Relaxed structures from a DFT study of K on Al's site in Ga7AlAs8 (F-43m)

They can include metastable forms and reference structures, such as a clean host or a free molecule. Learned potentials proposed many of the starting structures, and made any amorphous part.

A periodic cell (Al3As32Ga28K, charge -2), relaxed in r2SCAN:
64
Lattice="0 11.3396 0 -11.3396 0 0 0 0 11.3396" pbc="T T T"
Ga -11.314 0.019 0.004
Ga -2.82 2.849 0.007
Ga -8.449 2.879 0.013
Ga -5.642 5.692 0.013
Ga -8.486 8.513 0.011
Ga -2.8 8.521 0.034
As -7.022 1.352 1.343
As -9.987 4.302 1.336
As -1.402 1.432 1.431
As -4.204 4.291 1.44
As -7.044 7.127 1.443
As -1.388 7.102 1.436
As -9.899 9.934 1.434
As -4.228 9.936 1.428
Ga -8.468 0.02 2.842
Ga -5.618 2.793 2.788
Ga -11.315 2.858 2.841
Ga -8.552 5.708 2.779
Ga -2.821 0.014 2.855
Ga -2.838 5.774 2.902
Ga -11.311 8.514 2.862
Ga -5.555 8.493 2.903
As -7.827 3.505 3.485
As -10.024 1.308 4.272
As -4.189 1.467 4.297
As -1.391 4.285 4.261
As -9.861 7.143 4.302
As -7.044 9.941 4.263
As -1.442 9.893 4.269
As -4.295 7.034 4.354
K -6.329 5.068 5.347
Ga -5.638 0.032 5.677
Ga -8.594 2.739 5.664
Ga -11.3 5.692 5.675
Ga -2.869 8.464 5.65
Al -0.061 11.279 5.694
Ga -2.776 2.892 5.762
Ga -8.443 8.566 5.769
As -1.355 1.428 7.11
As -7.032 1.477 7.104
As -9.853 4.305 7.106
As -4.165 4.315 7.102
As -1.391 7.108 7.099
As -7.022 7.203 7.135
As -4.22 9.946 7.103
As -9.917 9.98 7.11
Ga -2.802 0.036 8.51
Ga -8.469 0.054 8.506
Ga -11.283 2.875 8.508
Ga -5.532 2.905 8.502
Ga -2.809 5.667 8.514
Ga -8.428 5.807 8.509
Ga -11.301 8.524 8.51
Ga -5.665 8.557 8.539
As -9.881 1.457 9.943
As -7.042 4.291 9.904
As -1.403 4.26 9.919
As -4.217 7.12 9.938
As -1.394 9.937 9.93
As -7.085 9.95 9.933
As -4.232 1.407 9.95
As -9.93 7.102 9.955
Al -0.05 5.698 11.308
Al -5.63 11.29 11.313

A periodic cell (Al3As32Ga28K), relaxed in r2SCAN with forces of up to 0.14 eV/Å left:
64
Lattice="0 11.3396 0 -11.3396 0 0 0 0 11.3396" pbc="T T T"
Ga -2.843 2.843 0.008
Ga -2.818 8.565 0.039
As -7.087 1.328 1.329
As -1.412 1.444 1.41
As -9.917 4.232 1.399
As -4.237 4.305 1.405
As -1.411 7.096 1.408
As -7.048 7.182 1.36
As -9.925 9.939 1.401
As -4.24 9.935 1.477
Ga -5.713 2.822 2.674
Ga -8.575 5.918 2.745
Ga -8.506 0.001 2.827
Ga -0.009 2.843 2.84
Ga -0.041 8.562 2.816
Ga -2.851 0.076 2.85
Ga -2.886 5.794 2.885
Ga -5.605 8.487 2.907
As -7.628 3.961 3.709
As -10.007 1.331 4.241
As -1.404 4.305 4.236
As -1.477 9.934 4.238
As -7.072 9.952 4.247
As -4.278 1.537 4.278
As -9.947 7.196 4.274
As -4.38 6.998 4.378
Ga -8.641 2.8 5.62
Ga -2.909 8.488 5.603
Ga -5.661 0.034 5.66
Ga -2.67 2.82 5.712
K -5.656 4.476 5.662
Ga -11.32 5.691 5.656
Ga -8.407 8.501 5.726
Al -11.334 11.218 5.664
As -6.953 6.996 6.953
As -1.36 7.183 7.045
As -1.326 1.326 7.086
As -7.055 1.511 7.055
As -9.907 4.295 7.08
As -9.845 9.936 7.094
As -4.248 9.952 7.071
As -3.702 3.955 7.634
Ga -8.445 5.791 8.444
Ga -5.728 8.501 8.407
Ga -2.827 0.001 8.505
Ga -8.486 0.081 8.486
Ga -11.313 2.842 8.466
Ga -11.286 8.557 8.509
Ga -5.62 2.798 8.642
Ga -2.749 5.923 8.571
As -7.096 9.935 9.846
As -9.919 1.454 9.919
As -1.405 4.23 9.91
As -7.081 4.295 9.905
As -9.925 7.091 9.923
As -4.276 7.197 9.947
As -1.401 9.939 9.924
As -4.242 1.329 10.008
Ga -11.332 0.025 11.331
Ga -8.467 2.844 11.314
Ga -5.658 5.69 11.32
Al 0 5.686 11.335
Ga -8.512 8.556 11.286
Al -5.667 11.219 11.335

A periodic cell (Al3As32Ga28K, charge +2), relaxed in r2SCAN with forces of up to 0.11 eV/Å left:
64
Lattice="0 11.3396 0 -11.3396 0 0 0 0 11.3396" pbc="T T T"
Ga -2.82 8.516 0.003
Al -0.056 5.691 0.052
Al -5.645 11.28 0.051
As -7.109 1.407 1.351
As -1.406 1.415 1.405
As -9.928 4.226 1.351
As -4.205 4.296 1.366
As -7.039 7.131 1.367
As -1.449 7.099 1.443
As -9.921 9.931 1.403
As -4.237 9.888 1.443
Ga -5.58 2.821 2.711
Ga -8.515 5.758 2.712
Ga -8.499 0.011 2.801
Ga -11.325 2.838 2.801
Ga -0.005 8.517 2.812
Ga -2.819 11.331 2.814
Ga -2.9 5.755 2.897
Ga -5.579 8.434 2.897
As -7.364 3.974 3.836
As -9.988 1.348 4.217
As -4.23 1.438 4.221
As -1.367 4.3 4.201
As -9.899 7.108 4.221
As -1.442 9.894 4.228
As -7.036 9.967 4.199
As -4.412 6.921 4.408
Ga -5.651 0.033 5.649
Ga -8.564 2.772 5.587
Ga -2.71 2.816 5.566
Ga -11.3 5.685 5.649
Ga -2.897 8.439 5.569
Ga -8.52 8.627 5.566
Al -0.048 11.287 5.637
K -6.218 5.115 6.284
As -7.046 1.47 7.045
As -9.866 4.289 7.047
As -1.371 7.131 7.031
As -4.205 9.965 7.033
As -1.352 1.404 7.108
As -9.932 9.984 7.109
As -3.797 3.927 7.398
As -7.408 7.537 7.396
Ga -2.802 0.006 8.498
Ga -8.471 0.068 8.466
Ga -11.269 2.864 8.466
Ga -2.712 5.762 8.514
Ga -11.331 8.532 8.498
Ga -5.574 8.622 8.515
Ga -5.59 2.757 8.576
Ga -8.578 5.747 8.575
As -9.905 1.43 9.904
As -1.355 4.221 9.924
As -7.048 4.289 9.865
As -4.23 7.105 9.894
As -1.407 9.928 9.921
As -7.116 9.98 9.924
As -4.219 1.336 9.995
As -10.001 7.116 9.995
Ga -11.324 0.013 11.322
Ga -2.803 2.836 11.326
Ga -8.47 2.866 11.27
Ga -5.652 5.684 11.305
Ga -8.501 8.531 11.326

A periodic cell (Al3As32Ga28K, charge -1, atomic moments summing to 0.6 μB), relaxed in r2SCAN:
64
Lattice="0 11.3396 0 -11.3396 0 0 0 0 11.3396" pbc="T T T"
Ga -11.301 0.004 0.002
Ga -5.634 5.682 0
Ga -8.466 8.501 0.004
Ga -2.785 8.51 0.033
Al -5.626 11.335 0.006
As -9.997 4.252 1.323
As -7.041 1.396 1.389
As -1.393 1.413 1.418
As -4.166 4.29 1.403
As -7.029 7.106 1.43
As -1.384 7.094 1.449
As -9.88 9.921 1.423
As -4.225 9.93 1.417
Ga -8.555 5.661 2.698
Ga -8.462 0 2.84
Ga -11.324 2.836 2.84
Ga -5.508 2.803 2.785
Ga -2.793 11.322 2.838
Ga -2.833 5.756 2.9
Ga -11.281 8.499 2.852
Ga -5.531 8.466 2.892
As -7.58 3.627 3.632
As -7.03 9.922 4.246
As -10 1.316 4.257
As -4.165 1.425 4.283
As -1.395 4.264 4.252
As -9.834 7.085 4.282
As -1.409 9.88 4.256
As -4.301 6.993 4.357
K -6.659 5.486 5.524
Ga -2.85 8.442 5.613
Ga -5.633 0.011 5.664
Ga -8.562 2.699 5.663
Ga -2.819 2.903 5.746
Ga -11.313 5.676 5.665
Ga -8.49 8.612 5.724
Al -0.077 11.313 5.683
As -4.287 4.348 6.995
As -7.025 1.435 7.098
As -1.381 1.453 7.101
As -9.847 4.284 7.079
As -1.396 7.089 7.083
As -4.179 9.949 7.074
As -9.962 9.982 7.101
As -7.242 7.45 7.432
Ga -2.842 5.617 8.441
Ga -8.465 0.015 8.496
Ga -2.787 0.033 8.512
Ga -11.274 2.851 8.5
Ga -5.532 2.894 8.469
Ga -11.323 8.504 8.506
Ga -8.492 5.736 8.586
Ga -5.539 8.611 8.596
As -9.875 1.425 9.927
As -4.229 1.41 9.937
As -7.031 4.263 9.911
As -1.405 4.25 9.879
As -4.177 7.084 9.935
As -1.389 9.93 9.933
As -9.961 7.095 9.981
As -7.061 9.969 9.962
Ga -2.792 2.832 11.32
Ga -8.456 2.852 11.331
Al -0.074 5.678 11.316

A periodic cell (Al3As32Ga28K, charge +1, atomic moments summing to 0.6 μB), relaxed in r2SCAN with forces of up to 0.13 eV/Å left:
64
Lattice="0 11.3396 0 -11.3396 0 0 0 0 11.3396" pbc="T T T"
Ga -2.832 2.836 0.012
Ga -2.817 8.561 0.042
Al -5.661 11.23 0.013
As -7.103 1.349 1.334
As -1.415 1.43 1.414
As -9.931 4.214 1.368
As -4.237 4.298 1.401
As -1.419 7.097 1.415
As -7.046 7.167 1.353
As -9.926 9.926 1.395
As -4.244 9.926 1.48
Ga -5.698 2.825 2.689
Ga -8.59 5.893 2.702
Ga -0.011 2.837 2.83
Ga -0.044 8.559 2.815
Ga -8.508 11.332 2.813
Ga -2.854 0.065 2.853
Ga -2.889 5.777 2.888
Ga -5.605 8.47 2.903
As -7.62 3.963 3.721
As -10.012 1.323 4.224
As -1.401 4.299 4.235
As -1.48 9.927 4.242
As -7.068 9.954 4.231
As -4.282 1.525 4.282
As -9.948 7.175 4.253
As -4.394 6.988 4.391
Ga -8.641 2.776 5.613
Ga -2.904 8.47 5.601
Ga -5.66 0.02 5.66
Ga -2.685 2.822 5.697
K -5.692 4.496 5.704
Ga -11.312 5.683 5.652
Ga -8.428 8.515 5.676
Al -0.01 11.23 5.658
As -7.049 1.5 7.048
As -6.989 7.069 6.99
As -1.352 7.169 7.042
As -1.333 1.346 7.1
As -9.898 4.285 7.07
As -9.859 9.937 7.085
As -4.231 9.953 7.067
As -3.71 3.953 7.63
Ga -8.442 5.765 8.441
Ga -5.676 8.517 8.43
Ga -8.469 0.064 8.468
Ga -11.286 2.835 8.47
Ga -11.281 8.548 8.503
Ga -2.813 11.333 8.508
Ga -5.614 2.773 8.643
Ga -2.705 5.899 8.586
As -9.91 1.425 9.909
As -1.376 4.212 9.926
As -7.071 4.286 9.896
As -9.915 7.087 9.913
As -4.256 7.175 9.948
As -7.089 9.937 9.859
As -1.395 9.927 9.925
As -4.227 1.32 10.014
Ga -11.329 0.014 11.33
Ga -8.472 2.836 11.285
Ga -5.654 5.682 11.313
Al -0.003 5.704 11.338
Ga -8.504 8.546 11.282

A periodic cell (Al3As32Ga28K, charge +1, atomic moments summing to 0.6 μB), relaxed in r2SCAN with forces of up to 0.15 eV/Å left:
64
Lattice="0 11.3396 0 -11.3396 0 0 0 0 11.3396" pbc="T T T"
Ga -8.512 8.516 0.018
Al -5.606 0.036 0.096
Al -0.08 5.608 0.089
As -1.397 1.412 1.391
As -7.058 1.507 1.367
As -9.897 4.2 1.378
As -4.244 4.26 1.357
As -1.539 7.047 1.384
As -7.062 7.089 1.371
As -9.938 9.94 1.386
As -4.201 9.88 1.393
Ga -8.491 0.069 2.719
Ga -0.07 8.488 2.701
Ga -11.294 2.795 2.813
Ga -5.661 2.899 2.826
Ga -8.42 5.598 2.765
Ga -5.552 8.422 2.813
Ga -2.77 11.289 2.794
Ga -2.933 5.69 2.879
As -9.992 7.007 4.055
As -6.99 10.021 4.072
As -9.879 1.374 4.246
As -4.213 1.387 4.161
As -1.382 4.24 4.181
As -1.376 9.863 4.238
As -6.976 4.336 4.26
As -4.406 6.936 4.352
Ga -8.47 8.496 5.148
Ga -2.624 2.638 5.543
Ga -2.884 8.422 5.548
Ga -5.635 0.032 5.632
Ga -8.424 2.877 5.553
Ga -11.336 5.661 5.625
Al -11.185 11.169 5.614
K -5.967 5.828 6.825
As -7.073 1.424 7.038
As -9.903 4.26 7.014
As -1.396 7.097 7.028
As -4.24 9.926 7.008
As -1.242 1.251 7.067
As -3.875 3.874 7.181
As -9.733 9.746 7.285
As -7.896 7.875 7.371
Ga -11.298 2.833 8.444
Ga -2.765 5.656 8.442
Ga -5.612 2.764 8.483
Ga -5.765 8.76 8.514
Ga -2.826 11.324 8.458
Ga -8.43 0.082 8.566
Ga -8.756 5.76 8.564
Ga -0.07 8.453 8.575
As -4.351 7.084 9.748
As -7.079 4.338 9.781
As -9.922 1.447 9.905
As -4.224 1.37 9.932
As -1.394 4.215 9.888
As -1.449 9.925 9.912
As -10.064 7.085 10.085
As -7.088 10.044 10.064
Ga -8.459 2.889 11.239
Ga -2.891 8.459 11.237
Ga -11.338 0.007 11.304
Ga -2.822 2.828 11.312
Ga -5.668 5.678 11.281

A periodic cell (Al3As32Ga28K, charge -2), relaxed in r2SCAN with forces of up to 0.17 eV/Å left:
64
Lattice="0 11.3396 0 -11.3396 0 0 0 0 11.3396" pbc="T T T"
Ga -8.524 2.814 0.001
Ga -2.875 2.822 0.004
Ga -5.693 5.649 0.014
Ga -8.524 8.471 0.008
Ga -2.856 8.483 0.001
Ga -0.021 11.322 0.002
As -1.349 7.045 1.322
As -4.286 10.011 1.31
As -7.122 1.369 1.39
As -1.444 1.405 1.415
As -9.965 4.224 1.386
As -4.304 4.203 1.449
As -7.135 7.043 1.447
As -9.945 9.895 1.419
Ga -5.691 8.576 2.738
Ga -0.024 2.819 2.837
Ga -2.784 5.64 2.759
Ga -0.028 8.478 2.836
Ga -8.526 11.309 2.842
Ga -2.853 11.319 2.836
Ga -5.784 2.781 2.867
Ga -8.55 5.556 2.871
As -3.506 7.833 3.489
As -9.937 1.406 4.243
As -4.281 1.386 4.261
As -7.162 4.169 4.259
As -1.458 4.208 4.265
As -9.952 7.058 4.264
As -7.132 9.874 4.269
As -1.345 9.995 4.272
K -5.26 6.205 5.094
Ga -8.538 2.809 5.65
Al -11.312 0.041 5.684
Ga -2.891 2.811 5.744
Ga -0.041 5.648 5.675
Ga -2.783 8.564 5.68
Ga -5.695 11.3 5.672
Ga -8.544 8.454 5.758
As -7.117 1.392 7.087
As -1.428 1.383 7.094
As -9.955 4.227 7.096
As -4.29 4.236 7.085
As -7.154 7.059 7.14
As -1.459 7.059 7.114
As -9.964 9.932 7.096
As -4.297 9.877 7.117
Ga -5.667 2.844 8.468
Ga -0.037 2.814 8.507
Ga -2.889 5.574 8.511
Ga -8.529 5.672 8.509
Ga -5.779 8.455 8.527
Ga -0.023 8.485 8.506
Ga -8.526 11.318 8.509
Ga -2.871 11.32 8.506
As -9.948 1.4 9.923
As -4.278 1.431 9.891
As -7.111 4.23 9.924
As -1.428 4.226 9.939
As -9.935 7.073 9.912
As -4.281 7.061 9.928
As -7.12 9.924 9.947
As -1.442 9.906 9.921
Al -5.704 0.047 11.269
Al -11.312 5.636 11.278

A periodic cell (Al3As32Ga28K, charge +2), relaxed in r2SCAN with forces of up to 0.14 eV/Å left:
64
Lattice="0 11.3396 0 -11.3396 0 0 0 0 11.3396" pbc="T T T"
Ga -2.824 2.84 0.01
Al -0.006 5.727 0.001
Ga -2.819 8.566 0.043
Al -5.658 11.248 0.031
As -7.118 1.379 1.341
As -1.421 1.432 1.421
As -9.95 4.219 1.353
As -4.237 4.306 1.4
As -1.424 7.112 1.422
As -7.053 7.162 1.358
As -9.928 9.929 1.395
As -4.251 9.926 1.487
Ga -5.682 2.838 2.7
Ga -8.597 5.873 2.691
Ga -0.01 2.841 2.824
Ga -0.044 8.565 2.818
Ga -8.508 11.338 2.805
Ga -2.857 0.063 2.856
Ga -2.889 5.777 2.889
Ga -5.607 8.461 2.905
As -7.609 3.961 3.727
As -10.019 1.325 4.221
As -1.4 4.307 4.237
As -9.95 7.171 4.248
As -1.488 9.926 4.249
As -7.066 9.967 4.225
As -4.284 1.529 4.284
As -4.418 6.979 4.413
Ga -8.637 2.766 5.605
Ga -8.445 8.54 5.643
Ga -2.907 8.46 5.602
Ga -5.66 0.026 5.659
Ga -2.698 2.837 5.681
Ga -11.306 5.687 5.655
Al -0.03 11.249 5.655
K -5.754 4.524 5.763
As -7.049 1.502 7.048
As -7.028 7.148 7.028
As -1.358 7.164 7.048
As -1.341 1.378 7.116
As -9.893 4.285 7.064
As -9.876 9.954 7.086
As -4.226 9.967 7.064
As -3.72 3.955 7.616
Ga -8.438 5.747 8.437
Ga -5.642 8.541 8.446
Ga -8.461 0.062 8.46
Ga -11.275 2.847 8.479
Ga -11.281 8.549 8.496
Ga -2.804 11.338 8.508
Ga -5.606 2.765 8.639
Ga -2.694 5.879 8.592
As -9.907 1.422 9.906
As -1.359 4.217 9.944
As -7.064 4.286 9.894
As -9.908 7.096 9.905
As -4.25 7.171 9.95
As -1.395 9.93 9.927
As -7.089 9.952 9.874
As -4.222 1.323 10.019
Ga -11.328 0.018 11.328
Ga -8.481 2.848 11.275
Ga -5.655 5.687 11.309
Ga -8.498 8.547 11.28

A periodic cell (Al7As64Ga56K, charge -2), relaxed in r2SCAN:
128
Lattice="-11.3396 0 11.3396 0 11.3396 11.3396 -11.3396 11.3396 0" pbc="T T T"
Ga -8.509 8.514 0.008
As -1.424 1.416 1.422
As -4.244 4.265 1.419
As -7.075 7.098 1.421
As -9.925 9.926 1.427
Ga -5.654 2.844 2.843
Ga -8.495 5.684 2.841
Ga -11.347 8.51 2.841
As -4.243 1.419 4.263
As -7.076 4.263 4.262
As -1.397 4.259 4.258
As -9.918 7.095 4.262
As -4.243 7.097 4.257
As -12.791 9.889 4.261
As -7.081 9.942 4.254
As -10.031 12.653 4.27
Ga -8.495 2.843 5.684
Ga -11.35 5.681 5.68
Al -5.661 5.685 5.676
Ga -8.497 8.52 5.672
Ga -16.996 11.33 5.685
Al -11.412 11.276 5.687
Ga -8.597 14.085 5.663
Ga -14.161 14.183 5.674
As -7.076 1.421 7.098
As -9.919 4.263 7.095
As -4.247 4.264 7.089
As -12.761 7.098 7.099
As -7.08 7.097 7.094
As -1.402 7.095 7.094
As -15.579 9.917 7.101
As -9.915 9.933 7.092
As -4.247 9.938 7.09
As -12.747 12.768 7.099
As -7.059 12.793 7.103
As -9.88 15.625 7.112
Ga -11.34 2.839 8.515
Ga -8.496 5.674 8.516
Ga -17.034 8.527 8.526
Ga -11.328 8.51 8.5
Ga -5.656 8.514 8.514
Ga -19.845 11.344 8.517
Ga -14.165 11.349 8.502
Ga -8.479 11.358 8.5
Ga -17 14.182 8.516
Ga -11.314 14.2 8.503
Ga -14.166 17.021 8.512
As -9.919 1.426 9.931
As -12.766 4.253 9.919
As -7.079 4.256 9.939
As -15.574 7.105 9.921
As -9.914 7.101 9.924
As -4.246 7.091 9.937
As -18.431 9.928 9.934
As -12.742 9.932 9.928
As -7.08 9.928 9.928
As -1.417 9.928 9.931
As -4.254 12.745 9.941
As -15.572 12.763 9.923
As -9.904 12.77 9.926
As -12.747 15.6 9.927
As -7.065 15.611 9.906
As -9.942 18.436 9.955
Ga -11.337 0.007 11.346
Ga -14.173 2.834 11.338
Ga -16.995 5.687 11.328
Al -11.396 5.699 11.284
Al -16.983 11.302 11.291
Ga -11.324 11.349 11.347
Al -5.667 11.347 11.349
Ga -8.476 14.2 11.332
Ga -14.167 8.512 11.35
Ga -8.483 8.502 11.356
Ga -19.847 14.175 11.363
Ga -14.168 14.193 11.353
Ga -17.002 17.009 11.367
Al -11.341 17.02 11.353
Ga -14.168 19.857 11.358
As -10.019 4.288 12.662
As -18.388 12.679 12.675
As -12.747 7.106 12.769
As -7.061 7.106 12.786
As -15.575 9.935 12.762
As -9.904 9.93 12.769
As -4.261 9.936 12.751
As -12.742 12.768 12.767
As -7.079 12.769 12.766
As -15.559 15.615 12.785
As -9.91 15.603 12.758
As -12.743 18.43 12.755
Ga -8.578 5.681 14.102
Ga -16.99 14.118 14.118
Ga -11.328 2.833 14.16
Ga -14.159 5.676 14.18
Ga -17 8.523 14.178
Ga -11.313 8.507 14.2
Ga -8.474 11.336 14.199
Ga -19.846 11.358 14.163
Ga -14.166 11.357 14.196
Ga -11.329 14.197 14.192
Ga -14.178 17.094 14.223
Ga -16.915 19.825 14.23
Ga -14.175 22.669 14.176
As -19.188 14.831 14.821
As -9.883 7.114 15.628
As -12.743 9.931 15.602
As -7.066 9.907 15.611
As -15.558 12.789 15.62
As -9.907 12.765 15.597
As -12.759 15.602 15.602
As -15.615 18.381 15.65
K -17.647 16.465 16.604
Ga -14.163 8.515 17.02
Ga -17.001 11.37 17.009
Al -11.331 11.357 17.017
Ga -22.65 17.016 17.016
Ga -14.219 19.799 16.976
Ga -14.159 14.217 17.104
Ga -19.805 19.863 17.114
As -9.942 9.957 18.435
As -12.733 12.747 18.436
As -15.55 15.639 18.439
As -18.398 18.495 18.492
Ga -16.901 14.226 19.835
Ga -14.173 16.983 19.843
Ga -14.165 11.353 19.856
Ga -19.804 17.118 19.861
Ga -22.668 19.861 19.858

A periodic cell (Al7As64Ga56K), relaxed in r2SCAN:
128
Lattice="-11.3396 0 11.3396 0 11.3396 11.3396 -11.3396 11.3396 0" pbc="T T T"
As -1.42 1.422 1.419
As -4.251 4.267 1.422
As -7.084 7.101 1.419
As -9.928 9.92 1.413
Ga -5.667 2.845 2.844
Ga -8.498 5.685 2.843
Ga -11.348 8.51 2.836
Ga -8.511 11.327 2.828
As -1.423 4.267 4.25
As -9.986 12.709 4.224
As -4.254 1.42 4.254
As -7.081 4.268 4.261
As -9.923 7.101 4.257
As -4.254 7.107 4.254
As -12.763 9.919 4.251
As -7.083 9.938 4.257
Ga -8.498 2.846 5.676
Ga -2.843 2.845 5.667
Ga -11.342 5.689 5.685
Al -5.672 5.692 5.67
Ga -8.508 8.522 5.674
Al -11.387 11.327 5.677
Ga -8.611 14.134 5.68
As -7.086 1.42 7.086
As -9.92 4.268 7.09
As -4.26 4.269 7.079
As -12.756 7.136 7.074
As -7.088 7.107 7.087
As -1.418 7.101 7.085
As -15.6 9.918 7.082
As -4.259 9.938 7.083
As -9.919 9.955 7.078
As -12.769 12.77 7.087
As -7.084 12.795 7.083
As -9.926 15.632 7.099
Ga -8.502 -0.001 8.502
Ga -5.675 2.846 8.496
Ga -11.332 2.862 8.525
Ga -8.506 5.691 8.505
Ga -2.843 5.685 8.498
Ga -11.334 8.542 8.499
Ga -5.675 8.522 8.509
Ga -14.189 11.344 8.491
Ga -2.829 11.329 8.511
Ga -8.51 11.371 8.509
Ga -11.35 14.195 8.499
Ga -14.079 5.763 8.602
Ga -5.673 14.132 8.614
As -9.923 1.422 9.921
As -7.09 4.268 9.918
As -15.607 7.134 9.927
As -9.913 7.128 9.913
As -4.257 7.101 9.923
As -18.429 9.921 9.92
As -12.758 9.95 9.923
As -1.411 9.92 9.927
As -7.079 9.957 9.92
As -15.593 12.772 9.91
As -9.924 12.789 9.925
As -12.762 15.613 9.919
As -7.098 15.631 9.924
As -9.937 18.433 9.939
As -12.698 4.292 9.984
As -4.226 12.706 9.989
Ga -11.34 0.009 11.341
Ga -14.157 2.861 11.35
Ga -8.523 2.86 11.328
Ga -16.996 5.687 11.341
Al -11.337 5.748 11.342
Ga -5.686 5.687 11.34
Ga -19.845 8.511 11.333
Ga -14.181 8.541 11.346
Ga -8.501 8.543 11.333
Ga -2.835 8.511 11.348
Al -17.003 11.329 11.294
Ga -11.341 11.365 11.342
Ga -14.183 14.196 11.332
Al -11.341 17.017 11.341
Al -5.676 11.326 11.387
Ga -8.497 14.195 11.35
As -9.978 4.286 12.702
As -18.456 12.71 12.693
As -12.744 18.434 12.743
As -12.766 7.127 12.767
As -7.074 7.137 12.751
As -9.923 9.95 12.76
As -4.253 9.918 12.76
As -15.601 9.956 12.76
As -12.757 12.79 12.758
As -7.088 12.77 12.769
As -15.583 15.632 12.755
As -9.918 15.613 12.761
Ga -8.602 5.771 14.078
Ga -17.002 14.134 14.07
Ga -11.352 2.859 14.158
Ga -14.175 5.692 14.174
Ga -17.006 8.522 14.173
Ga -11.348 8.542 14.182
Ga -8.491 11.344 14.191
Ga -2.839 11.337 14.178
Ga -14.171 11.371 14.171
Ga -11.331 14.198 14.184
Ga -14.199 17.115 14.199
Ga -16.951 19.833 14.227
As -18.909 15.193 15.11
As -9.929 7.135 15.608
As -7.082 9.917 15.599
As -12.762 9.956 15.604
As -15.598 12.795 15.597
As -9.911 12.772 15.594
As -12.758 15.633 15.582
As -15.637 18.395 15.632
Ga -11.342 5.686 16.996
Ga -14.173 8.522 17.008
Al -11.293 11.328 17.005
Ga -17.011 11.363 17.01
Ga -14.071 14.134 17.004
K -17.002 16.096 17.025
Ga -14.23 19.832 16.952
Ga -17.01 22.676 17.009
Ga -19.791 19.83 17.068
As -9.918 9.919 18.428
As -18.386 18.398 18.39
As -12.694 12.709 18.454
As -15.097 15.172 18.924
Ga -19.821 17.113 19.822
Ga -17.066 19.833 19.796
Ga -22.669 19.85 19.846

A periodic cell (Al7As64Ga56K, charge -1, atomic moments summing to 0.6 μB), relaxed in r2SCAN:
128
Lattice="-11.3396 0 11.3396 0 11.3396 11.3396 -11.3396 11.3396 0" pbc="T T T"
As -1.431 1.416 1.411
As -4.246 4.26 1.421
As -7.083 7.096 1.423
As -9.922 9.931 1.422
Ga -5.663 2.839 2.84
Ga -0.006 2.828 2.821
Ga -8.505 5.673 2.835
Ga -11.341 8.514 2.84
As -10.026 12.659 4.248
As -4.245 1.418 4.259
As -7.081 4.259 4.258
As -1.403 4.256 4.256
As -9.916 7.093 4.256
As -4.246 7.093 4.253
As -12.791 9.892 4.253
As -7.083 9.93 4.253
Ga -8.582 14.04 5.648
Ga -8.504 2.839 5.674
Ga -11.349 5.679 5.674
Al -5.668 5.681 5.672
Ga -8.505 8.515 5.674
Ga -17.005 11.339 5.685
Al -11.409 11.281 5.677
Ga -14.165 14.178 5.676
As -7.083 1.424 7.095
As -9.919 4.26 7.089
As -4.251 4.26 7.086
As -12.775 7.087 7.085
As -7.084 7.093 7.092
As -1.406 7.089 7.089
As -15.553 9.938 7.084
As -9.93 9.929 7.087
As -4.248 9.925 7.084
As -12.735 12.773 7.097
As -7.062 12.772 7.099
As -9.86 15.618 7.082
Ga -8.505 0.009 8.512
Ga -11.348 2.844 8.508
Ga -8.504 5.673 8.512
Ga -11.342 8.496 8.491
Ga -5.663 8.51 8.513
Ga -0.006 8.522 8.515
Ga -8.489 11.342 8.496
Ga -14.15 11.357 8.508
Ga -17 14.178 8.514
Ga -11.298 14.193 8.5
Ga -14.165 17.009 8.509
Ga -16.921 8.616 8.615
Ga -8.521 17.066 8.601
As -9.923 1.427 9.922
As -12.789 4.257 9.897
As -7.081 4.254 9.929
As -15.555 7.083 9.937
As -9.926 7.093 9.922
As -4.247 7.084 9.929
As -12.739 9.927 9.927
As -7.086 9.925 9.928
As -1.427 9.931 9.928
As -4.264 12.75 9.929
As -15.571 12.764 9.926
As -9.898 12.763 9.926
As -12.731 15.596 9.918
As -7.057 15.595 9.916
As -18.428 9.978 9.976
As -9.98 18.445 9.986
Ga -11.339 0.007 11.34
Ga -17.003 5.686 11.339
Al -11.402 5.684 11.276
Ga -19.843 8.517 11.35
Ga -8.489 8.494 11.345
Al -16.985 11.348 11.336
Ga -11.322 11.345 11.344
Al -5.674 11.349 11.34
Ga -19.843 14.173 11.345
Ga -14.151 14.186 11.337
Ga -8.484 14.195 11.34
Ga -14.155 8.511 11.354
Ga -2.837 8.516 11.355
Ga -17.006 17.005 11.357
Al -11.374 17.02 11.381
As -10.024 4.255 12.656
As -4.269 9.938 12.743
As -18.407 12.724 12.72
As -12.735 7.098 12.769
As -7.064 7.098 12.776
As -15.579 9.934 12.757
As -9.899 9.927 12.762
As -12.739 12.761 12.761
As -7.085 12.763 12.763
As -15.54 15.619 12.761
As -9.925 15.599 12.755
As -12.765 18.442 12.776
Ga -8.584 5.654 14.045
Ga -16.903 14.122 14.121
Ga -14.162 5.677 14.175
Ga -17.001 8.518 14.173
Ga -11.301 8.503 14.191
Ga -19.843 11.347 14.17
Ga -14.154 11.339 14.184
Ga -8.483 11.34 14.194
Ga -11.341 14.196 14.191
Ga -14.193 17.091 14.236
Ga -16.909 19.811 14.223
Ga -14.179 22.666 14.169
As -18.973 14.959 14.954
As -9.87 7.085 15.614
As -12.73 9.922 15.595
As -7.059 9.914 15.595
As -15.545 12.757 15.618
As -9.919 12.764 15.59
As -12.768 15.604 15.602
As -15.659 18.344 15.674
K -17.991 16.845 16.849
Ga -14.162 8.512 17.008
Ga -17.005 11.353 17.005
Al -11.369 11.39 17.009
Ga -22.657 17.012 17.012
Ga -14.221 19.786 16.953
Ga -8.526 8.598 17.059
Ga -14.196 14.238 17.087
As -15.655 15.677 18.346
As -9.983 9.991 18.434
As -12.767 12.773 18.433
As -18.63 18.793 18.79
Ga -14.177 11.355 19.849
Ga -16.907 14.226 19.806
Ga -14.216 16.955 19.786
Ga -14.18 14.175 22.665
